Calculated properties

Task: estimate the DFT (PBEsol) result for monoclinic B8P2As2Bi3Sb (space group Pm).
Answer: formation energy referenced to the R3m phases of B4PAsSb2 and B4PAsBi2 1.058 meV/atom

Q: What does PBEsol+D3 give for B8P2As2BiSb3 (space group Pm) (remark: doubtful: it includes the strain energy of another functional's geometry)?
A: The formation energy referenced to the R3m phases of B4PAsSb2 and B4PAsBi2 is 1.276 meV/atom.